Calculations on a neutral vacancy on the nickel sublattice (V(Ni)) in FeCoNi (I4mm) (27-atom simulation cell) with DFT (PBE) yield a mean outward displacement of first-shell atoms from the defect site of -0.026 Å and a greatest distance moved by any host atom of 0.062 Å.
With r2SCAN meta-GGA, we obtain for Pb5S3Se2 (R-3m) a V/N of 27.8 Å³ per atom.